First-principles data

tetragonal WGeSi (space group I4mm), Ga_{Ge}, 1 in 9 by MACE-MPA-0 (machine-learned potential) => substitution energy 0.07 eV